DFT results

KZrTe2 (space group R3m) by r2SCAN+rVV10 -> stiffness coefficient c12 20.4 GPa
Ti7As2S2 (space group Imm2) by r²SCAN -> stiffness coefficient c44 61.2 GPa
AgFeO4 (space group P-1) by r2SCAN+U -> stiffness coefficient c24 37.5 GPa, stiffness coefficient c25 1.8 GPa, stiffness coefficient c26 12.5 GPa, stiffness coefficient c34 40.4 GPa, stiffness coefficient c35 -30.2 GPa, stiffness coefficient c36 -8.5 GPa
ZnMn3O10 (space group P1) by r2SCAN+U+rVV10 -> stiffness coefficient c13 5.0 GPa
Li2IrO3 (space group C2/c) by r²SCAN -> stiffness coefficient c44 88.4 GPa, stiffness coefficient c55 70.2 GPa, stiffness coefficient c66 85.1 GPa, stiffness coefficient c15 -16.6 GPa, stiffness coefficient c25 11.6 GPa, stiffness coefficient c35 -23.1 GPa
CaY3 (space group P-6m2) by r²SCAN -> stiffness coefficient c33 75.3 GPa
Ta2FeCoRh2Zn2 (space group P-4m2) by r²SCAN -> stiffness coefficient c66 30.6 GPa
La3Ni2O6 (space group I4/mmm) by r2SCAN+U -> stiffness coefficient c11 256 GPa, stiffness coefficient c12 140 GPa, stiffness coefficient c13 65.0 GPa, stiffness coefficient c33 229 GPa, stiffness coefficient c44 33.7 GPa, stiffness coefficient c66 115 GPa
HfRuRhSn (space group I-4m2) by r²SCAN -> stiffness coefficient c11 309 GPa, stiffness coefficient c12 153 GPa, stiffness coefficient c13 154 GPa, stiffness coefficient c33 313 GPa, stiffness coefficient c44 101 GPa, stiffness coefficient c66 142 GPa
BaPd2BiAs (space group P21/m) by r²SCAN -> stiffness coefficient c44 22.6 GPa, stiffness coefficient c25 -4.2 GPa
Ba2RhO4 (space group I4_1/acd) by r²SCAN -> stiffness coefficient c66 54.1 GPa
Sr2InGa7 (space group P-4m2) by r²SCAN -> stiffness coefficient c44 23.8 GPa
TaNb3Te8 (space group P-6m2) by r2SCAN+rVV10 -> stiffness coefficient c33 28.4 GPa
La6NiRhIn2 (space group P-1) by r²SCAN -> stiffness coefficient c24 0.5 GPa, stiffness coefficient c25 0.9 GPa, stiffness coefficient c26 1.9 GPa, stiffness coefficient c34 1.6 GPa, stiffness coefficient c35 0.2 GPa, stiffness coefficient c36 -0.9 GPa
brannerite-type CuV2O6 (space group C2/m) by r²SCAN (remark: elastically unstable) -> stiffness coefficient c44 -50.9 GPa
Mg4Au5In (space group P4/mmm) by r²SCAN -> stiffness coefficient c44 11.0 GPa
Hf2Co3Ru (space group R-3m) by r²SCAN -> stiffness coefficient c14 27.0 GPa
La3CoGa2 (space group C2/c) by r²SCAN -> stiffness coefficient c44 15.6 GPa, stiffness coefficient c55 26.3 GPa, stiffness coefficient c66 15.3 GPa, stiffness coefficient c15 -4.4 GPa, stiffness coefficient c25 -1.3 GPa, stiffness coefficient c35 0.2 GPa
Zr2Ni2Pd2InAl (space group P-4m2) by r²SCAN -> stiffness coefficient c44 35.0 GPa
CrMnRhSi (space group F-43m) by r²SCAN -> stiffness coefficient c11 232 GPa
Ca2CoRuO6 (space group P-1) by r2SCAN+U -> stiffness coefficient c24 12.1 GPa, stiffness coefficient c25 15.8 GPa, stiffness coefficient c26 -12.7 GPa, stiffness coefficient c34 -1.0 GPa, stiffness coefficient c35 26.2 GPa, stiffness coefficient c36 3.0 GPa
Ca2La6CoRu (space group Fm-3m) by r²SCAN (remark: elastically unstable) -> stiffness coefficient c11 23.3 GPa, stiffness coefficient c12 38.3 GPa
Zr3NiCu2 (space group Cmmm) by r²SCAN -> stiffness coefficient c66 30.1 GPa
Sr2Ir3PdSn4 (space group P-4m2) by r²SCAN -> stiffness coefficient c44 15.0 GPa
LaRhPdSb2 (space group P4/nmm) by r²SCAN -> stiffness coefficient c44 17.1 GPa
Nb2MnB2 (space group P4/mbm) by r²SCAN -> stiffness coefficient c12 57.9 GPa
Y6RuS4 (space group Cmcm) by r²SCAN -> stiffness coefficient c44 30.1 GPa
PtAuSbO6 (space group C2/c) by r²SCAN -> stiffness coefficient c44 83.6 GPa, stiffness coefficient c55 50.4 GPa, stiffness coefficient c66 56.1 GPa, stiffness coefficient c15 43.4 GPa, stiffness coefficient c25 15.1 GPa, stiffness coefficient c35 58.6 GPa
CaLa2SnO (space group P4/mmm) by r2SCAN+rVV10 -> stiffness coefficient c11 122 GPa, stiffness coefficient c12 34.2 GPa, stiffness coefficient c13 52.8 GPa, stiffness coefficient c33 108 GPa, stiffness coefficient c44 47.6 GPa, stiffness coefficient c66 19.4 GPa
AgCuO2 (space group Pmmm) by r²SCAN -> stiffness coefficient c44 1.6 GPa, stiffness coefficient c66 0.8 GPa
Mn3Ni9Ga3Al (space group Pm-3m) by r²SCAN (remark: elastically unstable) -> stiffness coefficient c11 88.9 GPa
Sn2GeSe3 (space group P3m1) by r2SCAN+rVV10 -> stiffness coefficient c13 27.1 GPa, stiffness coefficient c33 37.6 GPa